Computed values

r2SCAN predicts that Hf substituting for La in Rb3LaCl6 (R-3) (1 in 4) has a calculated width of the largest electronic gap close to E<sub>F</sub> of 4.555 eV and a calculated energy separation between the highest filled and lowest empty states of 0.826 eV.
PBEsol gives the Cu<sub>2</sub>Ge<sub>3</sub>O<sub>8</sub> (110) surface (#12) (9.7-Å-thick slab) (remark: not the ground state) an electron affinity of 6.26 eV.